1. non-crystalline HfO2 with 6.7 surface OH groups per square nanometer, tetraisopropoxohafnium adsorbed on a full inhibitor layer of (dimethylamino)trimethylsilane (bound by SiMe3(NMe2) + H* → SiC3H9* + C2H7N; 2.5 per nm²), cell footprint 1.19 nm²: transition-state theory on rev-vdW-DF2//r²SCAN+rVV10 (remark: not checked against measurements; crowded by its periodic images; one patch of a glass that a learned potential made; with estimated vibrations) Arrhenius activation energy of molecular desorption (250 °C) 0.76 eV, log10 of the rate constant of molecular desorption in s⁻¹ (150 °C) 10.8, log10 of the rate constant of molecular desorption in s⁻¹ (250 °C) 12.5
2. bare Ru(0001), TiI4 adsorbed on a full inhibitor layer of butanethiol (bound by BuSH → C4H9S* + ½ H2; 5.7 per nm²), less one molecule per cell,, 1.57 nm² cell: transition-state theory on optB88-vdW//r²SCAN+rVV10 (remark: not checked against measurements; the adsorbed precursor is ionized, so this holds only at about one per cell; with estimated vibrations) Arrhenius activation energy of molecular desorption (400 °C) 1.00 eV, log10 of the rate constant of molecular desorption in s⁻¹ (250 °C) 7.7, log10 of the rate constant of molecular desorption in s⁻¹ (400 °C) 9.9, log10 of the rate constant of molecular desorption in s⁻¹ (550 °C) 11.2
3. pristine (100) surface of TiN, WOCl4 adsorbed on a full inhibitor layer of butanethiol (bound by BuSH → C4H9S* + ½ H2; 5.6 per nm²), less one molecule per cell,, cell footprint 1.78 nm²: transition-state theory on optB88-vdW//r²SCAN+rVV10 (remark: not checked against measurements; it binds more strongly between the inhibitors; rates may be too high at low temperature; the adsorbed precursor is ionized, so this holds only at about one per cell; the reference layer relaxed to a lower form; with estimated vibrations) Arrhenius activation energy of molecular desorption (400 °C) 0.90 eV, log10 of the rate constant of molecular desorption in s⁻¹ (250 °C) 8.0, log10 of the rate constant of molecular desorption in s⁻¹ (400 °C) 10.0, log10 of the rate constant of molecular desorption in s⁻¹ (550 °C) 11.2
4. bare W(110), WF6 adsorbed on a full inhibitor layer of butanethiol (bound by BuSH → C4H9S* + ½ H2; 6.1 per nm²), less one molecule per cell,, 1.48 nm² cell: transition-state theory on rev-vdW-DF2//r²SCAN+rVV10 (remark: not checked against measurements; the inhibitors move aside, over an unknown barrier; the reference layer relaxed to a lower form; with estimated vibrations) Arrhenius activation energy of molecular desorption (400 °C) 1.35 eV, log10 of the rate constant of molecular desorption in s⁻¹ (250 °C) 4.6, log10 of the rate constant of molecular desorption in s⁻¹ (400 °C) 7.6, log10 of the rate constant of molecular desorption in s⁻¹ (550 °C) 9.4
5. amorphous SiO2 with 4.1 OH per nm², H2O adsorbed on a full inhibitor layer of trimethoxy(phenyl)silane (bound by SiPh(OMe)3 + H* → SiC8H11O2* + CH4O; 2.1 per nm²), 1.45 nm² cell: transition-state theory on HSE06-D3(BJ)//r²SCAN+rVV10 (remark: r2SCAN+rVV10 missed its lab check on layers' densities and losses; one patch of a glass that a learned potential made; the slab has a lower form) Arrhenius activation energy of molecular desorption (250 °C) 0.53 eV, log10 of the rate constant of molecular desorption in s⁻¹ (150 °C) 10.1, log10 of the rate constant of molecular desorption in s⁻¹ (250 °C) 11.4, log10 of the rate constant of molecular desorption in s⁻¹ (350 °C) 12.2, log10 of the rate constant of molecular desorption in s⁻¹ (450 °C) 12.8